Computed values

ordered Ta2.5Nb0.5CN2 in Cm, +3% uniaxial strain parallel to [001] by r2SCAN → density of electronic states g(E) within roughly 0.4 eV on either side of the Fermi level 0.218 states/eV per atom, strain energy 13.36 meV/atom, σ_uniaxial (tensile > 0) 12.30 GPa
AlB5N6 in P3m1 by rev-vdW-DF2 → density of electronic states g(E) within roughly 0.4 eV on either side of the Fermi level 0.118 states/eV per atom
NiCo3Si8 in Cmmm by PBE → density of electronic states g(E) within roughly 0.4 eV on either side of the Fermi level 0.270 states/eV per atom
W2Fe4ZnSn in R-3m, FM ordering by PW91 → density of electronic states g(E) within roughly 0.4 eV on either side of the Fermi level 0.704 states/eV per atom, spin polarization near E_F 32.40 %, highest spin moment of any atom 1.213 μB
Sr2ZrRuO6 in P4/mbm, -1% uniaxial strain parallel to [110] by r2SCAN → density of electronic states g(E) within roughly 0.4 eV on either side of the Fermi level 0.348 states/eV per atom
ordered Hf0.5Ti1.5NbN3 in P3m1 by PBEsol → density of electronic states g(E) within roughly 0.4 eV on either side of the Fermi level 0.417 states/eV per atom
Co2Al13Cd in Amm2, (001) in-plane biaxial strain of +1%, no out-of-plane cell relaxation by PBE → density of electronic states g(E) within roughly 0.4 eV on either side of the Fermi level 0.441 states/eV per atom, strain energy 2.037 meV/atom, average of the two in-plane principal stresses (tension taken as positive) 1.956 GPa
ordered In1.5Ga1.5N2Sb in P3m1 by PBEsol → density of electronic states g(E) within roughly 0.4 eV on either side of the Fermi level 0.250 states/eV per atom
CsCl-type MnPd, -2% uniaxial strain parallel to [001] by LDA (VWN) → density of electronic states g(E) within roughly 0.4 eV on either side of the Fermi level 0.614 states/eV per atom, highest spin moment of any atom 3.698 μB [measured: unstrained MnPd (P4/mmm): ordered moment 4.4 μB (for Mn, neutron diffraction)]
Co4NiSi10 in Immm by PBE → density of electronic states g(E) within roughly 0.4 eV on either side of the Fermi level 0.278 states/eV per atom
Ti5TaAl2C4 in P3m1, (0001) in-plane biaxial strain of +2.4%, no out-of-plane cell relaxation by PBEsol → density of electronic states g(E) within roughly 0.4 eV on either side of the Fermi level 0.322 states/eV per atom, strain energy 19.16 meV/atom, average of the two in-plane principal stresses (tension taken as positive) 9.928 GPa
Zr2Ti4NbN7 in R-3m, (0001) in-plane biaxial strain of +1.5%, no out-of-plane cell relaxation by WC → density of electronic states g(E) within roughly 0.4 eV on either side of the Fermi level 0.422 states/eV per atom